First-principles data

formula; symmetry; functional; result
Y-Sn compound YSn4; No. 74; r²SCAN; "ε1 at 633 nm -23; ε2 at 633 nm 25"
Ba2PbSi2O6(SO4); Pnma; r²SCAN; "E above hull 0.0 meV atom⁻¹; cohesive energy (E_coh) 5.66 eV per atom; calculated density 4.95 g/cc; formation energy with SOC -2.667 eV per atom"
La2NiIr3Sb4; P-4m2; r²SCAN; V/N 21.7 Å³/atom
Mn4Pd5Cu; Pmmm; r2SCAN+SOC; "anisotropy constant K 0.56 MJ/m³; magnetic anisotropy ΔE 0.13 meV per magnetic atom"
calcium magnesium germanide Ca3Mg4Ge4; No. 71; r²SCAN; "44 component of the elastic stiffness tensor in Voigt notation 44.2 GPa; 55 component of the elastic stiffness tensor in Voigt notation 36.5 GPa; 66 component of the elastic stiffness tensor in Voigt notation 54.8 GPa"
Zr8Ga4CN3; No. 164; r²SCAN; "4d orbital population per Zr atom (occupied states) 2.8; occupied Zr 4d band center relative to the Fermi level -2.75 eV; 4s orbital population per Ga atom (occupied states) 1.2; occupied Ga 4s band center relative to the Fermi level -6.08 eV; 4p orbital population per Ga atom (occupied states) 2.2; occupied Ga 4p band center relative to the Fermi level -2.27 eV"
KAg2AsBr6; No. 146; r2SCAN+rVV10; "me* (DOS) 0.99 m0; conduction band effective density of states Nc at 300 K 2.5e+19 per cm³; CB1–CB2 separation 0.36 eV; valence-band hole effective mass 1.5 m0; mdh* 4.9 m0; valence band effective density of states Nv at 300 K 2.7e+20 per cm³"
nickel rhodium sulfide Ni2RhS4; No. 74; r²SCAN; "μ0M 0.029 T; degree of spin polarisation at the Fermi energy 4 %"
scandium lead carbide Sc3PbC; No. 221; r²SCAN; "Sc–C nearest-neighbor distance 2.27 Å; Sc–Pb nearest-neighbor distance 3.21 Å"
Heusler LuAu2In; -; r²SCAN; "intensity reflection coefficient at 450 nm 59 %; intensity reflection coefficient at 550 nm 79 %; intensity reflection coefficient at 633 nm 83 %; intensity reflection coefficient at 650 nm 83 %"
cesium thulium zinc fluoride Cs2TmZn3F12; No. 166; r²SCAN; V/N 16.4 Å³/atom
Hf-Sn compound Hf10Sn7; No. 162; r²SCAN; "plasma frequency ωp 2.35 eV; RMS Fermi velocity 3.00 ×10⁵ m/s; figure of merit ρ0λ 28.7 ×10⁻¹⁶ Ω m²; lowest free-carrier plasma energy 1.80 eV; max. plasma freq. 3.18 eV; ρ × λ (best axis) 17.0 ×10⁻¹⁶ Ω m²"